Calculated properties

A Li_Al center in ordered In0.125Al0.875N in Cm, No. 8 (atomically ordered alloy, substitution at the 2a Wyckoff site, 4 neighbouring N atoms, average site–N distance 1.91 Å) was studied in r²SCAN (remark: this charge state isn't settled), where its Bader charge of the Li atom in charge state +4 equals 0.88 e, its Bader charge of the Li atom in charge state +3 equals 0.87 e, its Bader charge of the Li atom in charge state +2 equals 0.87 e and its Bader charge of the Li atom in charge state -2 equals 0.87 e.
Within r2SCAN+rVV10, a Li_i center in ordered AlSb0.5As0.5 in P-4m2, No. 115 (alloy with an ordered atomic arrangement) is found to have a Bader charge of the Li atom in charge state +1 of 0.87 e.